Calculated properties

Calculations on monoclinic BaF$_{5}$Sc (C2/c) with r2SCAN yield an electron effective mass for density of states calculations of 14 mₑ, a N$_{c}$ at 300 K of 1.4e+21 cm^-3, an energy difference between the first and second conduction bands of 0.00 eV, a m$_{h}$ of 17 mₑ, a valence band DOS mass of 22 mₑ and an effective density of states in the valence band at 300 K of 2.5e+21 cm^-3.

With r²SCAN+rVV10, we obtain for monoclinic C$_{20}$H$_{15}$BrO$_{3}$S (P2$_{1}$) an electron effective mass for density of states calculations of 21 mₑ, a N$_{c}$ at 300 K of 2.5e+21 cm^-3, an energy difference between the first and second conduction bands of 0.00 eV, a m$_{h}$ of 11 mₑ, a valence band DOS mass of 7.6 mₑ and an effective density of states in the valence band at 300 K of 5.3e+20 cm^-3.

With r2SCAN, we obtain for monoclinic Ca$_{2}$O$_{6}$RhSr (P2$_{1}$/c) an electron effective mass for density of states calculations of 6.9 mₑ, a N$_{c}$ at 300 K of 4.5e+20 cm^-3, a ΔE to next CB (same spin) of 0.00 eV, a m$_{h}$ of 17 mₑ, a valence band DOS mass of 16 mₑ and an effective density of states in the valence band at 300 K of 1.7e+21 cm^-3.

Calculations on monoclinic FMgNbO$_{3}$ (C2/m) with r2SCAN yield an electron effective mass for density of states calculations of 6.6 mₑ, a N$_{c}$ at 300 K of 4.3e+20 cm^-3, an energy difference between the first and second conduction bands of 0.07 eV, a m$_{h}$ of 15 mₑ, a valence band DOS mass of 22 mₑ and an effective density of states in the valence band at 300 K of 2.5e+21 cm^-3.

Calculations on C30H36N2O2 (P-1) with r²SCAN+rVV10 yield an electron effective mass for density of states calculations of 3.2 mₑ, a N$_{c}$ at 300 K of 1.5e+20 cm^-3, an energy difference between the first and second conduction bands of 1.14 eV, a m$_{h}$ of 5.1 mₑ, a valence band DOS mass of 4.6 mₑ and an effective density of states in the valence band at 300 K of 2.5e+20 cm^-3.

Calculations on SnIrTe (P21) with r2SCAN yield an electron effective mass for density of states calculations of 2.1 mₑ, a N$_{c}$ at 300 K of 7.8e+19 cm^-3, an energy difference between the first and second conduction bands of 0.06 eV, a m$_{h}$ of 0.43 mₑ, a valence band DOS mass of 1.2 mₑ and an effective density of states in the valence band at 300 K of 3.4e+19 cm^-3.

With r²SCAN+rVV10, we obtain for C12H8Br2N2O2 (P21/c) an electron effective mass for density of states calculations of 12 mₑ, a N$_{c}$ at 300 K of 9.8e+20 cm^-3, an energy difference between the first and second conduction bands of 0.00 eV, a m$_{h}$ of 5.9 mₑ, a valence band DOS mass of 8.6 mₑ and an effective density of states in the valence band at 300 K of 6.4e+20 cm^-3.

With r²SCAN+rVV10, we obtain for monoclinic C$_{12}$H$_{8}$CuN$_{8}$NiO$_{4}$ (C2/c) an electron effective mass for density of states calculations of 12 mₑ, a N$_{c}$ at 300 K of 1e+21 cm^-3, a ΔE to next CB (same spin) of 0.00 eV, an energy separation to the opposite-spin conduction band minimum of 0.88 eV, a m$_{h}$ of 25 mₑ and a valence band DOS mass of 8.4 mₑ.